- SnSi3 [P-6m2], +1% uniaxial strain along [0001]: r²SCAN lattice parameter a 4.018 Å, unit cell dimension c 13.51 Å, mass per unit volume 3.570 g/cc, mean NN distance 2.429 Å, shortest bond length from Sn to its first coordination sphere 2.533 Å, largest Sn–ligand distance in the first coordination shell 2.624 Å
- BeCu2SnSeS3 [P1], at 5 GPa: HSE06 lattice parameter a 5.286 Å, b 5.318 Å, unit cell dimension c 6.376 Å, mass per unit volume 4.899 g/cc, mean NN distance 2.179 Å, shortest bond length from S to its first coordination sphere 2.071 Å